Q: What does PBEsol give for rhombohedral FeNi3 in R-3m (-2% uniaxial strain along [11-20])?
A: The c is 24.26 Å, the mass density is 9.211 g/cc, the mean nearest-neighbour distance is 2.409 Å, the minimum first-shell distance around Fe is 2.409 Å, the maximum distance from Fe to its first-shell neighbors is 2.466 Å and the mean lateral strain ε_lat is 0.575 %.

Task: estimate the LDA+SOC result for TiMoSe4 in P-6m2 (at 6 GPa).
Answer: N(E_F) 0.294 states/eV per atom